Calculated properties

Crystal, Symmetry, Method, Remark, Energy of mixing from Li2ClI and Na2ClI in the I-42d structure [meV/atom]
ordered Na0.5Li0.5Cl0.5I0.5, #9, r2SCAN+D3(BJ), doubtful: it includes the strain energy of another functional's geometry, -4.903